Calculated properties

HSE06 predicts that the (110) intermetallic Rh8Cu surface (space group I4/mmm, tetragonal) (11.3 Å thick) has a work function of 5.08 eV. HSE06 gives the (010) Y6BSe3S2 surface (space group C2/m, monoclinic) (17.6 Å thick) a computed band gap of 0.00 eV. r2SCAN gives the (100) surface of VGeSb (space group P4/nmm) (9.0 Å film) a magnetic moment of 0.27 μB per atom. r2SCAN predicts that the Zr_{Ti} defect in TiS2 (titanium sulfide) (space group I4_1/amd, tetragonal) (sublattice concentration 1/8) has a lattice constant a of 7.009 Å, a lattice constant c of 9.865 Å, a mean distance from the doped site to its 6 nearest neighbours of 2.546 Å and a change in volume per atom of 2.618 %. PBEsol gives intermetallic HfTaFe4 (space group F-43m, cubic) a bulk modulus of 204 GPa. optB88-vdW gives a neutral In vacancy in Ni6In2C (space group Fm-3m) (36-atom cell, from the pure elements) (remark: doubtful: it includes the strain energy of another functional's geometry) a formation energy of 1.45 eV. PET-MAD-S 1.6 (machine-learned potential) predicts that intermetallic CuIn2 (space group Fm-3m, cubic) has a longitudinal speed of sound in a polycrystal of 3.613 km/s, a transverse speed of sound in a polycrystal of 1.916 km/s and an elastic Debye temperature of 231.5 K. r2SCAN-L predicts that SrScCuSeTe2 (space group Cmcm) (remark: doubtful: it includes the strain energy of another functional's geometry) has a formation energy of -1.36 eV per atom. GAM predicts that SrPdAuSi2 (strontium palladium gold silicide) (space group I-4m2, tetragonal) has a density of states within about 0.2 eV of the Fermi level of 0.424 states/eV per atom. HSE06 gives Sc3HfZr2Ru3Ir3 (space group Imm2, orthorhombic) a volume of 16.8 Å³ per atom. r2SCAN+rVV10 gives a neutral O vacancy (site 2 of 4) in BaCaSn2O6 (space group Pmn21) (40-atom cell, from the pure elements) a formation energy of 4.82 eV. DD-r2SCANH predicts that perovskite ZnGeO3 (space group Pnma, orthorhombic) has a computed widest gap near the Fermi level of 4.948 eV and a computed gap between filled and empty levels of 4.948 eV. PBEsol predicts that the (100) Sn5SSe4 surface (space group C2/m, monoclinic) (6.0 Å thick) has an electron affinity of 4.28 eV. r2SCAN gives N substituting for P (site 3 of 4) in Ga2Al5P4As3 (space group R3m) (1 in 16) a lattice constant a of 3.904 Å, a lattice constant c of 66.80 Å, a mean distance from the doped site to its 4 nearest neighbours of 2.045 Å and a change in volume per atom of -2.237 %. rVV10 gives intermetallic Sc3In2Al (space group P4/mmm, tetragonal) a density of states within about 0.4 eV of the Fermi level of 0.852 states/eV per atom. PBEsol predicts that the Te_{Sb} defect (site 4 of 5) in Ga3Al3PSb5 (space group Pmm2, orthorhombic) (sublattice concentration 1/10) (remark: doubtful) has a substitution energy of 0.20 eV.